Crystal & Space group & Theory & Result \\
\hline
Pb$_{2}$YSbO$_{6}$ & C2/m, no. 12 & r²SCAN shifted to the HSE06 gap & refractive index at 589 nm approximately along c* 2.32; refractive index at 589 nm for light polarized along b 2.32; n(589 nm) at 6° from the a axis 2.33 \\
SrZn$_{2}$MnF$_{8}$ & I$\bar{4}$, no. 82 & r²SCAN+U shifted to the HSE06 gap & n$_{o}$(589 nm) 1.52; n (E ∥ c, λ = 589 nm) 1.51 \\
SrGeWO$_{6}$ & P312, no. 149 & r²SCAN shifted to the HSE06 gap & n$_{o}$(589 nm) 2.06; n (E ∥ c, λ = 589 nm) 1.95 \\
LaYV$_{2}$O$_{8}$ & I$\bar{4}$m2, no. 119 & r²SCAN shifted to the HSE06 gap & n$_{o}$(589 nm) 2.01; n (E ∥ c, λ = 589 nm) 2.18 \\
C$_{13}$H$_{16}$N$_{2}$O$_{3}$Pd & P$\bar{1}$, no. 2 & r²SCAN+rVV10 shifted to the HSE06 gap & n(589 nm) at 40° from the a axis 1.63; principal refractive index at 589 nm (axis inclined 21° to c) 1.86; refractive index at 589 nm for light polarized at 29° to b 2.01 \\
La$_{2}$O$_{2}$Te & P6$_{3}$/mmc, no. 194 & r²SCAN shifted to the HSE06 gap & n$_{o}$(589 nm) 2.55; n (E ∥ c, λ = 589 nm) 2.64 \\
BaCuScSeS$_{2}$ & Cmcm, no. 63 & r²SCAN shifted to the HSE06 gap & refractive index n$_{a}$ at 589 nm 2.85; refractive index at 589 nm for light polarized along b 2.70; n (E ∥ c, λ = 589 nm) 2.95 \\
FeV$_{2}$O$_{6}$ & C2/c, no. 15 & r²SCAN+U shifted to the HSE06 gap & principal refractive index at 589 nm (axis inclined 20° to c) 2.23; refractive index at 589 nm for light polarized along b 2.40; n(589 nm) at 40° from the a axis 2.32 \\
WTe$_{2}$ & P$\bar{6}$m2, no. 187 & r²SCAN+rVV10 shifted to the HSE06 gap & n$_{o}$(589 nm) 4.91; n (E ∥ c, λ = 589 nm) 3.25 \\
K$_{2}$AgCr$_{2}$O$_{8}$·2H$_{2}$O & P$\bar{1}$, no. 2 & r²SCAN shifted to the HSE06 gap & n(589 nm) at 37° from the a axis 1.95; principal refractive index at 589 nm (axis inclined 11° to c) 2.02; refractive index at 589 nm for light polarized at 33° to b 2.27 \\
MnVF$_{4}$ & P2$_{1}$/c, no. 14 & r²SCAN+U shifted to the HSE06 gap & principal refractive index at 589 nm (axis inclined 30° to c) 1.54; refractive index at 589 nm for light polarized along b 1.54; n(589 nm) at 51° from the a axis 1.55 \\
Li$_{7}$N$_{2}$I & R3m, no. 160 & r²SCAN shifted to the HSE06 gap & n$_{o}$(589 nm) 2.20; n (E ∥ c, λ = 589 nm) 2.23 \\